[DD-RSH-CAM] magnesium aluminate spinel (space group Fd-3m), Fe atom occupying a Mg lattice site: nearest-neighbor Fe-O distance (charge state 0) = 1.98 Å, magnitude of the Fe displacement from its lattice site for defect charge 0 = 0.00 Å
[r²SCAN] beta-Ga2O3 (space group C2/m), Fe on Ga's site, on the 4i site with 6 O neighbours at a mean 2.00 Å (remark: this charge state isn't settled): nearest-neighbor Fe-O distance (charge state +1) = 1.85 Å, magnitude of the Fe displacement from its lattice site for defect charge +1 = 0.05 Å